Computed values

DD-r2SCAN gives Sc on a lattice site in cubic diamond (C) (in its lowest form at each charge) a relaxation volume of the defect with charge 0 of 13.0 Å^3, a min. slope of formation energy vs. (001) biaxial tensile strain across orientational variants of the defect, charge 0 of -723 meV/%, a max. slope of formation energy vs. (001) biaxial tensile strain across orientational variants of the defect, charge 0 of -655 meV/%, a strain sensitivity of the defect formation energy under [110] uniaxial tensile stress, signed minimum over orientations (q = 0) of -498 meV/% and a highest slope of formation energy vs. tensile strain among defect orientations, uniaxial stress along [110], charge 0 of -218 meV/%.

HSE06-D3(BJ)//r2SCAN+rVV10 gives the etch step (*N)3Si(NH2) + HF(g) → (*N)3SiF + NH3(g) (HF replacing NH2) on amorphous Si$_{3}$N$_{4}$ functionalized with NH$_{2}$ (4.3/nm²) and NH (4.3/nm²) (at the Si that starts bonded to N at 1.73, N at 1.73, N at 1.79 and N at 1.79 Å, whose 1.73 Å bond breaks, 1.16 nm² cell) (remark: its edge-sharing tetrahedra may be unusually reactive; one patch of a glass that a learned potential made; one site of one small amorphous model; the surface is metastable, as it has a lower form) a theoretical electronic gap of the thin product slab (surface states included, no gas-phase products present) of 4.56 eV, a slab HOMO energy vs. vacuum after reaction, with any gas-phase product removed of -5.57 eV and a lowest unoccupied energy level of the slab relative to vacuum after the reaction step and removal of any gaseous product of -1.00 eV.

r2SCAN ΔSCF on r2SCAN+rVV10 geometries gives a C atom (in C10H14InO4; bonded to O and 2 C; one of 4 alike) of the adsorbed product of the step O-H* + In(acac)3 → O-In(acac)2* + Hacac on amorphous InGaZnO4 with 6.9 OH per nm² (coverage 0.86 per nm²) (remark: not checked against measurements; one small patch, and a learned potential made the glass; the surface is metastable, as it has a lower form; the product may have lower forms) an initial-state part of the C 1s shift (relative to C bonded to O and 2 C in gaseous In(acac)3) of 0.51 eV.

PW6B95-D3(BJ)//ωB97X-D3(BJ) predicts that the metathesis reaction GeH$_{4}$ + Al(CH$_{3}$)$_{3}$ → GeH$_{3}$CH$_{3}$ + AlH(CH$_{3}$)$_{2}$ in the gas phase (remark: not checked against measurements) has a ΔH‡ (298 K, singlet path, vs. separated reactants) of 103.2 kJ mol⁻¹.